Calculated properties

CsI$_6$PtRb (space group F$\bar{4}$3m) by PBEsol → ν$_{VRH}$ 0.284, isotropic aggregate V$_P$ 1.894 km s⁻¹, v$_t$ (polycrystal) 1.040 km s⁻¹, Debye temperature from elastic constants 101.6 K
Bi2Te3-type In$_2$Te$_3$ by HSEsol → calculated E$_{gap}$ 0.00 eV; vs expt.: In2Te3 (sphalerite, high-temperature, F-43m): band gap = 1.0 eV (298 K, approximate)
tetragonal SrHfO3 (space group I4/mcm), -1.5% biaxial strain in the (001) plane by PBEsol → out-of-plane strain normal to (001) 0.765 %
Ba4CdO5 (space group I4/mmm) by PBE → mean atomic volume 20.8 Å³ per atom
NRhRu$_3$ (space group Pm$\bar{3}$m) by PBEsol → average DOS within approximately ±0.2 eV of the Fermi level 0.993 states/eV per atom
Ba$_2$NbO$_6$Zr (space group P4/mmm), (100) in-plane biaxial strain of -2.4% by PET-OMAD-S (machine-learned potential) → ΔE vs. the undeformed cell 20.06 meV per atom, mean in-plane stress σ$_∥$ (positive = tensile) -9.981 GPa
VMoC2 (space group R-3m), at 9 GPa by PBEsol → mean atomic volume 9.2 Å³ per atom
CoSi$_4$Ti (space group F222), at 20 gigapascals by LDA (VWN) → average DOS within approximately ±0.2 eV of the Fermi level 0.626 states/eV per atom
NbMoAl10 (space group R-3) by PBEsol → ΔH$_f$ -0.25 eV/atom
FeSi-type RuSi (space group P213) by TPSS (remark: doubtful: it includes the strain energy of another functional's geometry) → ΔH$_f$ -0.68 eV/atom; vs expt.: RuSi (phase not stated): formation enthalpy = -84.5 kJ/mol, or -0.438 eV/atom (298 K)
B1 IK by PBEsol → electron effective mass 0.32 m₀; vs expt.: electron mass = 0.536 m_e (polaron mass, low temperature, cyclotron resonance)
Au$_3$Cu (space group Pm$\bar{3}$m) by optB88-vdW → ν$_{VRH}$ 0.414, isotropic aggregate V$_P$ 3.291 km s⁻¹, v$_t$ (polycrystal) 1.260 km s⁻¹, Debye temperature from elastic constants 166.9 K
Zr2N2S (space group P-3m1), +2.4% biaxial strain in the (11-20) plane, other dimensions held by PET-OMat-S+D3(BJ) (machine-learned potential) → lowest Γ-point phonon frequency excluding acoustic modes (imaginary reported as negative) 149.5 cm-1
anti-Ruddlesden-Popper Ca4Sb2O (space group I4/mmm) by MACE-MPA-0+D3(BJ) (machine-learned potential) (remark: without LO-TO splitting) → highest-frequency Γ mode without LO–TO splitting 348 cm-1
C$_2$SiTa (space group P3m1), (0001) in-plane biaxial strain of +0.5% by PBE → lattice parameter a 3.237 Å, c-axis lattice parameter 16.52 Å, mass density 7.742 g cm⁻³, mean distance to the closest neighbouring atom 1.971 Å, smallest first-neighbour distance of tantalum 2.048 Å, longest center-to-vertex distance in the Ta coordination polyhedron 2.167 Å
FeMn$_3$Zn$_4$ (space group P4/mmm), (001) in-plane biaxial strain of +3% by PBEsol → average DOS within approximately ±0.2 eV of the Fermi level 0.601 states/eV per atom, spin polarisation near the Fermi level -41.19 %, maximum spin magnetic moment on a single atom 2.778 μ_B, ΔE vs. the undeformed cell 6.593 meV per atom, mean in-plane stress σ$_∥$ (positive = tensile) 2.851 GPa